Computed values

With rev-vdW-DF2, we obtain for substitutional C on the Ta site 3.3 Å below the N-terminated ε-TaN(10-11) surface (C displaced from the lattice site after relaxation) a distance from the carbon atom to its nearest tantalum neighbor of 1.96 Å.